Task: estimate the ωB97M-V//PBE0-D3(BJ) result for the gas-phase reaction VO(OtBu)3 → VO(OH)(OtBu)2 + Me2C=CH2 (remark: not checked against measurements).
Answer: reaction enthalpy at 298 K 77.9 kJ mol⁻¹, Gibbs free energy of reaction at 298 K and 1 bar 18 kJ mol⁻¹, Gibbs free energy of reaction at 500 K and 1 bar -25 kJ mol⁻¹ and Gibbs free energy of reaction at 700 K and 1 bar -67 kJ mol⁻¹

Task: estimate the PBE0-D3(BJ) result for the gas-phase reaction SiH3(NSi2H6) + HF → SiH3F + disilazane (NSi2H6: disilylamido) (remark: not checked against measurements).
Answer: reaction enthalpy at 298 K -59.0 kJ mol⁻¹ and ΔS_rxn at 298 K and 1 bar 19 J/(mol K)

Q: What does CCSD(T)//PBE0-D3(BJ) give for the gas-phase reaction AlH2(NHMe) → AlH + MeNH2 (remark: not checked against measurements)?
A: The reaction enthalpy at 298 K is 212.3 kJ mol⁻¹.

Task: estimate the CCSD(T)//PBE0-D3(BJ) result for the gas-phase reaction Ru(dmpd)2 → Ru(CH3C(CH2)CHC(CH2)CH2) + CH3C(CH2)CH2C(CH2)CH3 (dmpd: 2,4-dimethylpentadienyl) (remark: not checked against measurements).
Answer: reaction enthalpy at 298 K 428.1 kJ mol⁻¹

Q: What does ωB97M-V//ωB97X-D3(BJ) give for the gas-phase ligand exchange Rh(hfac)(CO)2 + Al(CH3)3 → Rh(CH3)(CO)2 + Al(hfac)(CH3)2 (hfac: hexafluoroacetylacetonate) (remark: not checked against measurements)?
A: The enthalpy of reaction at 298 K is -33.8 kJ mol⁻¹, the Gibbs free energy change for the reaction at 100 °C and 1 bar is -39.5 kJ mol⁻¹, the Gibbs free energy change for the reaction at 200 °C and 1 bar is -41.4 kJ mol⁻¹, the Gibbs free energy change for the reaction at 300 °C and 1 bar is -43.3 kJ mol⁻¹ and the Gibbs free energy change for the reaction at 400 °C and 1 bar is -45.3 kJ mol⁻¹.

Task: estimate the ωB97M(2)//PBE0-D3(BJ) result for the gas-phase reaction Hf(NHtBu)(NMe2)3 → Hf(NH2)(NMe2)3 + Me2C=CH2 (remark: not checked against measurements).
Answer: reaction enthalpy at 298 K 74.5 kJ mol⁻¹

Q: What does r2SCAN-D4//PBE0-D3(BJ) give for the gas-phase reaction Rh(dmap)3 + NH3 → Rh(NH2)(dmap)2 + Hdmap (dmap: 1-dimethylamino-2-propoxo) (remark: not checked against measurements)?
A: The reaction enthalpy at 298 K is 68.1 kJ mol⁻¹.

Task: estimate the r2SCAN+rVV10//PBE0-D3(BJ) result for the gas-phase reaction Ru3(CO)12 → Ru3(CO)11 + CO (remark: the same calculation in ωB97M-V missed its lab check).
Answer: reaction enthalpy at 298 K 161.0 kJ mol⁻¹

Q: What does CCSD(T)//ωB97X-D3(BJ) give for the gas-phase reaction between SiH2Cl2 and atomic O yielding SiHCl2 and OH by abstraction?
A: The enthalpy of reaction at 298 K is -38.7 kJ mol⁻¹.

Task: estimate the ωB97M-V//PBE0-D3(BJ) in PySCF result for the gas-phase reaction Al(Me-amd)Cl2 → Al(Me-amd)Cl + Cl (Me-amd: N,N'-dimethylacetamidinate) (remark: not checked against measurements).
Answer: reaction enthalpy at 298 K 531.3 kJ mol⁻¹

Q: What does ωB97M-V//ωB97X-D3(BJ) give for the gas-phase protolysis Ru(C2H5)Cp(CO)2 + CH3CH(CH3)OH → Ru(CH3CH(CH3)O)Cp(CO)2 + C2H6 (remark: this method missed its lab check on transition metals' reaction enthalpies)?
A: The enthalpy of reaction at 298 K is 10.0 kJ mol⁻¹, the Gibbs free energy change for the reaction at 100 °C and 1 bar is 20.7 kJ mol⁻¹, the Gibbs free energy change for the reaction at 200 °C and 1 bar is 24.2 kJ mol⁻¹, the Gibbs free energy change for the reaction at 300 °C and 1 bar is 28.0 kJ mol⁻¹ and the Gibbs free energy change for the reaction at 400 °C and 1 bar is 31.8 kJ mol⁻¹.

Q: What does CCSD(T)//PBE0-D3(BJ) give for the gas-phase reaction Nb((CH3)3CN)(N(CH3)2)3 → NbH((CH3)3CN)(N(CH3)2)2 + CH3NCH2 (remark: not checked against measurements)?
A: The reaction enthalpy at 298 K is 175.3 kJ mol⁻¹.

Q: What does ωB97M(2)//PBE0-D3(BJ) give for the gas-phase reaction InH2(iBu) → InH + isobutane (remark: not checked against measurements)?
A: The reaction enthalpy at 298 K is -23.8 kJ mol⁻¹.

Task: estimate the PW6B95-D3(BJ)//ωB97X-D3(BJ) result for the gas-phase protolysis Si(CH3)3(N(CH3)2) + HI → SiI(CH3)2(N(CH3)2) + CH4.
Answer: enthalpy of reaction at 298 K -113.7 kJ mol⁻¹

Q: What does ωB97M-V//PBE0-D3(BJ) give for the gas-phase reaction Ti(NHtBu)4 → Ti(NH2)(NHtBu)3 + Me2C=CH2 (remark: not checked against measurements)?
A: The reaction enthalpy at 298 K is 67.5 kJ mol⁻¹, the Gibbs free energy of reaction at 298 K and 1 bar is 6 kJ mol⁻¹, the Gibbs free energy of reaction at 500 K and 1 bar is -39 kJ mol⁻¹ and the Gibbs free energy of reaction at 700 K and 1 bar is -85 kJ mol⁻¹.

Q: What does PBE0-D3(BJ)//ωB97X-D3(BJ) give for the bimolecular gas-phase addition [Ta((CH3)3CN)(N(CH3)2)3] + CH3OH → [Ta((CH3)3CNH)(N(CH3)2)3(CH3O)] (remark: not checked against measurements)?
A: The enthalpy of reaction at 298 K is -101.3 kJ mol⁻¹.